Simulation summary

crystal	symmetry	system	theory	remark	result
heavily phosphorus-doped SnO2 (P42/mnm) with 2.08% tin-site substitution (5.7×10²⁰ cm⁻³)	-	periodic array of neutral dopants, at the undoped r2SCAN lattice, no spin-orbit coupling	r2SCAN meta-GGA	the same calculation in HSE06 missed its lab check	m*_opt ∥ c (undoped host, rigid bands, same n) 0.303 mₑ; Drude effective mass transverse to the c axis of the dopant-free host with the same number of electrons in rigid bands 0.369 mₑ
Co	Fm-3m	N-N pair (interstitial N), 108-site supercell	PBEsol on rescaled r2SCAN geometries	not checked against measurements	E_bind for the most energetically favourable geometry found (positive if bound) -0.048 eV
gaseous ScH(tBu)2⁺	-	doublet, cation of: bis(tert-butyl)hydridoscandium	ωB97X-D3(BJ)	-	charge on the Sc atom from Hirshfeld population analysis (HPA) 0.52 e; charge from Hirshfeld population analysis on the lone H bound to the central Sc -0.22 e; least positive Hirshfeld charge on one tert-butyl ligand 0.14 e; most positive Hirshfeld charge on one tert-butyl ligand 0.56 e; unpaired spin population on scandium from Hirshfeld analysis 0.12; Hirshfeld atomic spin population of the lone hydrogen atom on the central scandium 0.00
gaseous OsF2	-	name: osmium difluoride	G0W0@ωB97X-D3(BJ)//ωB97X-D3(BJ)	not checked against measurements	electron binding energy of occupied level 1, numbered downward from the highest with degenerate levels taken together 9.3 eV; electron binding energy of occupied level 2, numbered downward from the highest with degenerate levels taken together 10.5 eV; electron binding energy of occupied level 3, numbered downward from the highest with degenerate levels taken together 10.9 eV; electron binding energy of occupied level 4, numbered downward from the highest with degenerate levels taken together 11.4 eV; electron binding energy of occupied level 5, numbered downward from the highest with degenerate levels taken together 12.3 eV; electron binding energy of occupied level 6, numbered downward from the highest with degenerate levels taken together 14.2 eV
NbN	P-6m2	dissolved Mn, rich limits set by the pure elements or spontaneous vacancies, ignoring other compounds	PBEsol on r2SCAN geometries	not checked against measurements	activation energy for interstitial diffusion at equilibrium under Nb-rich conditions, referenced to the most stable site 7.15 eV; activation energy for interstitial diffusion at equilibrium under N-rich conditions, referenced to the most stable site 9.81 eV
AlH(CH3O)* → Al(CH3O)* + H* on the Al-terminated D0₂₃ ZrAl3(110) surface	-	-	r2SCAN+rVV10//rev-vdW-DF2	the same calculation in rev-vdW-DF2 missed its lab check	activation energy (Ea) relative to the adsorbed reactant state 0.69 eV
hexagonal SiC	P6_3mc	6H polytype, in shear on (0001) along [1-100], other stresses relaxed	r2SCAN meta-GGA	this method missed its lab check	theoretical strength as a fraction of the shear modulus (τth/μ) 0.187
dimerized Si(100)-(2×1) with one terminal Si-F bond per dimer atom	-	etch step F(g) → F (on the site's own Si), with the surface's Si-Si parted (the first reaction of F• near the Si-Si dimer bond of (*Si)2(*SiF)SiF; biaxially strained by -2%), 1.14 nm² cell	HSE06-D3(BJ)//r2SCAN+rVV10 with a ωB97M-V cluster correction	r2SCAN+rVV10 missed its lab check on barriers; a barrierless path may exist; another bond may react more easily; semilocal DFT tends to lower or remove radicals' barriers; the etchant has already bound at the start; the saddle may be that of another motion	ETS (relative to separated reactants) -2.77 eV